Calculated properties

Formula  Symmetry  System  Theory  Remark  Axial ⁹¹Zr hyperfine coupling b (A∥ = a + 2b) [MHz]
monoclinic zirconia  -  Mn incorporated on the Zr sublattice (Mn<sub>Zr</sub>), charge +2, spin 1/2, about C1 symmetry, nucleus: Zr with 7 O at 2.03 to 2.33 Å, 3.94 Å from the atom with the most spin  r2SCAN on HSE06 geometries  hardly checked against measurements for such a metal; the ground state is unsure; may be spin-contaminated; the isotropic part lacks core polarization; in a test radical the isotropic part was over 25% off the all-electron value  -1.15
ZrSiO4  I41/amd  La on Zr's site next to N on O's site, charge +1, spin 1/2, about C1 symmetry, nucleus: Zr with 8 O at 2.08 to 2.33 Å, 4.25 Å from the atom with the most spin  DFT-HSE06  a lower, rearranged state exists; the isotropic part lacks core polarization  -2.39
ordered Hf<sub>0.5</sub>Zr<sub>0.5</sub>O<sub>2</sub>  No. 7  H-Sr pair (H<sub>i</sub>–Sr<sub>Hf</sub>), polar orthorhombic phase, Hf and Zr in alternate (001) planes, charge 0, spin 1/2, about C1 symmetry, nucleus: Zr with 7 O at 2.02 to 2.31 Å, 2.1 Å from the atom with the most spin  r2SCAN on HSE06 geometries  this charge is never the stable one; the isotropic part lacks core polarization; in a test radical the isotropic part was over 25% off the all-electron value  0.76
hafnium oxide (HfO<sub>2</sub>)  No. 29  Zr-Y pair (Zr<sub>Hf</sub>–Y<sub>Hf</sub>), charge +1, spin 1, about C1 symmetry, nucleus: Zr with 7 O at 2.03 to 2.26 Å, part of the defect, 4.37 Å from the atom with the most spin  DFT-HSE06  the electron may be partly the host's own; the isotropic part lacks core polarization  0.07